Computed values

rhombohedral BaCa2O9Sc4 (R-3m, #166)
functional: WC
harmonic mean of the directional hole effective masses: 1.357 mₑ

orthorhombic Ba3O7Ti2 (Imm2, #44), -3% biaxial strain in the (010) plane
functional: DFT-PBEsol
remark: doubtful: two programs disagree under PBEsol
harmonic mean of the directional hole effective masses: 0.741 mₑ

orthorhombic In2S3 (Pnma, #62)
functional: rev-vdW-DF2
harmonic mean of the directional hole effective masses: 1.324 mₑ

O4SiZn2-V, -3.6% biaxial strain in the (100) plane, other dimensions held
functional: DFT-PBEsol
remark: doubtful
harmonic mean of the directional hole effective masses: 1.157 mₑ

Cu2ZnCdGa2S6 (P1), -2.4% biaxial strain in the (001) plane
functional: DFT-r2SCAN
harmonic mean of the directional hole effective masses: 0.544 mₑ
strain energy: 11.33 meV atom⁻¹
mean biaxial stress (tension positive): -3.902 GPa

rhombohedral AsHSr (R3m, #160), +1.5% biaxial strain in the (0001) plane, other dimensions held
functional: vdW-DF-cx
harmonic mean of the directional hole effective masses: 0.236 mₑ
strain energy: 2.821 meV atom⁻¹
mean biaxial stress (tension positive): 1.343 GPa

triclinic C6H2B2Cl2O4 (P-1, #2), at 6 GPa
functional: r2SCAN+D3(BJ)-ATM
remark: doubtful
harmonic mean of the directional hole effective masses: 1.156 mₑ

rhombohedral NaSbSeTe (R3m, #160)
functional: DFT-PBEsol
remark: doubtful
harmonic mean of the directional hole effective masses: 0.476 mₑ

triclinic MnC18N5H16O4 (P-1, #2)
functional: r2SCAN+rVV10
remark: doubtful
harmonic mean of the directional hole effective masses: 1.396 mₑ

trigonal Cd3Se5TeZn3 (P3m1, #156)
functional: LDA+U
harmonic mean of the directional hole effective masses: 0.234 mₑ

HfSiC2 (P3m1)
functional: revTPSS
harmonic mean of the directional hole effective masses: 0.633 mₑ

trigonal AlIn3N6Sc2 (P3m1, #156)
functional: DFT-PBEsol
harmonic mean of the directional hole effective masses: 0.534 mₑ

dolomite-type Mg0.5Cd0.5CO3 (R-3, #148), -4.5% uniaxial strain along [11-20], other dimensions held
functional: DFT-PBEsol
remark: doubtful
harmonic mean of the directional hole effective masses: 2.305 mₑ

monoclinic NSbSe (P21/c, #14), +2% biaxial strain in the (001) plane, other dimensions held
functional: r2SCAN+D3(BJ)
harmonic mean of the directional hole effective masses: 0.330 mₑ

monoclinic ordered Ga0.75Al0.125In0.125As0.875Sb0.125 (Cm, #8), -1.5% uniaxial strain along [001], other dimensions held
functional: DFT-PBEsol
harmonic mean of the directional hole effective masses: 0.093 mₑ
strain energy: 2.147 meV atom⁻¹
uniaxial stress (+ tensile, − compressive): -1.836 GPa

monoclinic C14H14Cl2N2O4Pt (C2/c, #15), at 3 GPa
functional: r2SCAN+D3(BJ)
remark: doubtful
harmonic mean of the directional hole effective masses: 7.374 mₑ

monoclinic C10H8N6 (P21, #4), at 0.5 GPa
functional: DFT (LDA)
remark: doubtful
harmonic mean of the directional hole effective masses: 5.733 mₑ

tetragonal ClErO4Sb2 (P4/mmm, #123)
functional: r2SCAN+SOC
remark: doubtful
harmonic mean of the directional hole effective masses: 6.193 mₑ

trigonal BrInSe (P3m1, #156)
functional: TASK
remark: doubtful
harmonic mean of the directional hole effective masses: 0.548 mₑ

NaLiZrF6 (P312)
functional: OFR2
remark: doubtful
harmonic mean of the directional hole effective masses: 6.721 mₑ

AuAl3In2Se8 (P-4)
functional: mBJ
harmonic mean of the directional hole effective masses: 1.174 mₑ
median of the energy distribution of optical transitions: 5.872 eV

tetragonal CS2 (P42/mnm, #136), at 2 GPa
functional: HLE16
remark: doubtful
harmonic mean of the directional hole effective masses: 1.075 mₑ

orthorhombic BrClFH3Si (Pnma, #62)
functional: r2SCAN+rVV10
remark: doubtful
harmonic mean of the directional hole effective masses: 3.288 mₑ

triclinic C7H5Br2NO2 (P-1, #2), at 3 GPa
functional: r2SCAN+D3(BJ)
remark: doubtful
harmonic mean of the directional hole effective masses: 2.323 mₑ

tetragonal F4La2SrTe2 (I4/mmm, #139), +1% uniaxial strain along [001]
functional: DFT-PBEsol
harmonic mean of the directional hole effective masses: 0.413 mₑ
strain energy: 0.379 meV atom⁻¹
uniaxial stress (+ tensile, − compressive): 0.712 GPa

orthorhombic RbTe (Pbam, #55), +0.8% uniaxial strain along [100]
functional: DFT-PBEsol
harmonic mean of the directional hole effective masses: 0.553 mₑ
strain energy: 0.122 meV atom⁻¹
uniaxial stress (+ tensile, − compressive): 0.142 GPa

hexagonal Br3Sc (P63/m, #176)
functional: DFT (LDA)
harmonic mean of the directional hole effective masses: 0.619 mₑ

tetragonal MgO4Sn3 (P4mm, #99)
functional: DFT (LDA)
harmonic mean of the directional hole effective masses: 0.925 mₑ

hexagonal CN2Zn (P63/mmc, #194)
functional: PBEsol+SOC
remark: doubtful
harmonic mean of the directional hole effective masses: 1.428 mₑ

hexagonal Kr (P63/mmc, #194), +1% uniaxial strain along [1-100]
functional: TASK
remark: doubtful
harmonic mean of the directional hole effective masses: 4.009 mₑ

monoclinic GeHfO8Si2 (Pm, #6)
functional: LAK
harmonic mean of the directional hole effective masses: 1.629 mₑ

monoclinic BeCuGaS3 (Cc, #9)
functional: MS1
remark: doubtful
harmonic mean of the directional hole effective masses: 0.837 mₑ